First-principles data

Cs2Li2USe4 [#12]; r2SCAN+rVV10; volume per atom: 29.1 A^3/atom
La8RuZn2 [#12]; r2SCAN meta-GGA; EFG V_zz (Ru): 12.4 ×10²¹ V/m²; Ru quadrupolar asymmetry parameter η_Q: 0.87; unsigned quadrupole coupling constant (QCC) of Ru: 138 MHz; max. NQR freq. (Ru): 37.3 MHz; EFG V_zz (Zn): 2.52 ×10²¹ V/m²; Zn quadrupolar asymmetry parameter η_Q: 0.48
Ta2CoRu5B2 [#127]; r2SCAN meta-GGA; DOS at E_F with SOC: 0.43 per eV per atom; binding energy per atom relative to free atoms (SOC included): 6.69 eV per atom
HfTaB3 [#63]; r2SCAN meta-GGA; 44 component of the elastic stiffness tensor in Voigt notation: 239 GPa; 55 component of the elastic stiffness tensor in Voigt notation: 276 GPa; 66 component of the elastic stiffness tensor in Voigt notation: 267 GPa
C7H6AgI2NS [#14]; r2SCAN+rVV10; theoretical direct gap E_g^dir: 2.00 eV; theoretical electronic band gap E_g with SOC included: 1.84 eV
CsCN5 [P21/c]; r2SCAN meta-GGA; 11 component of the elastic stiffness tensor in Voigt notation: 29.6 GPa; 12 component of the elastic stiffness tensor in Voigt notation: 18.2 GPa; 13 component of the elastic stiffness tensor in Voigt notation: 15.8 GPa; 22 component of the elastic stiffness tensor in Voigt notation: 23.6 GPa; 23 component of the elastic stiffness tensor in Voigt notation: 16.6 GPa; 33 component of the elastic stiffness tensor in Voigt notation: 32.8 GPa
YMg14Ga [P-6m2]; r2SCAN meta-GGA; L* (CIELAB colour): 92; CIELAB a* (+ red, − green): 1; b* (CIELAB color): 0.00; chroma C*: 1
LiScIn2Cl6 [#225]; r2SCAN+rVV10; EFG V_zz (Li): 0.00 ×10²¹ V/m²; EFG V_zz (Sc): 0.00 ×10²¹ V/m²; EFG V_zz (In): 0.00 ×10²¹ V/m²; EFG V_zz (Cl): 4.38 ×10²¹ V/m²; Cl quadrupolar asymmetry parameter η_Q: 0.00; unsigned quadrupole coupling constant (QCC) of Cl: 8.65 MHz